First-principles data

rev-vdW-DF2 gives solid Ge3NH9 (SMILES [GeH3][N]([GeH3])[GeH3]) (molecular solid, P-1, 2 f.u. per primitive cell, assumed isostructural with the silicon analogue) a mean Ge–N bond distance of 1.849 Å, a shortest nonbonded Ge...Ge distance between molecules of 4.09 Å, a closest approach of germanium and hydrogen atoms in different molecules of 3.06 Å and a shortest nonbonded H...H distance between molecules of 2.62 Å.